Simulation summary

Crystal  Space group  Theory  Remark  ΔE$_{mix}$ vs. R$\bar{3}$ Y$_3$SbO$_6$ and R$\bar{3}$ Y$_3$LaO$_6$ [meV atom⁻¹]
Y6LaSbO12  R-3  TM  doubtful: it includes the strain energy of another functional's geometry  8.863